Calculated properties

crystal & symmetry & functional & result \\
\hline
Ti3GeO8 & P4122, #91 & an optimally tuned hybrid with spin-orbit coupling & calculated band gap 4.50 eV \\
LaAuI2 & C2/m, #12 & r2SCAN+rVV10 & formation energy -1.26 eV per atom \\